compound & symmetry & case & functional & result \\
\hline
Zr4N & Cmce & C(i) & r²SCAN & binding energy of one added C atom 1.73 eV; volume that one added C atom takes up 3.1 Å³; change of the cell's net moment with one C atom added 0.00 μB \\
Zr8O2N & P-3m1 & - & r2SCAN+rVV10 & bulk modulus 134 GPa \\